Task: estimate the HSE12 result for AlGeO3 (#162).
Answer: calculated band gap 5.56 eV

Task: estimate the CAM-B3LYP result for CdHg6SeTeS5 (Cm).
Answer: calculated band gap 2.23 eV

Task: estimate the HSE result for Ru3Ca2O8 (#12) (remark: doubtful).
Answer: calculated band gap 0.56 eV

Q: What does N12 give for ordered Ta0.75Nb0.25Pt3 (#42)?
A: The calculated band gap is 0.00 eV.

Task: estimate the EV93 result for the (100) facet of InCu5 (#65) (3.8-Å-thick slab).
Answer: calculated band gap 0.00 eV

Q: What does r²SCAN give for the (110) facet of BiAuSr2 (#225) (11.1-Å-thick slab)?
A: The calculated band gap is 0.48 eV.

Task: estimate the r²SCAN result for Mg3La2Co2 (C2/m).
Answer: calculated band gap 0.00 eV

Task: estimate the GGA-PBEsol result for Ni2ZrSi (#194).
Answer: calculated band gap 0.00 eV